Compound & Space group & Theory & Remark & Enthalpy of mixing ΔH_mix from the C2/c end members ZnInF5 and HgInF5 [meV per atom] \\
\hline
ZnHgIn2F10 & P-1 & r2SCAN+rVV10 & doubtful: it includes the strain energy of another functional's geometry & 38.15 \\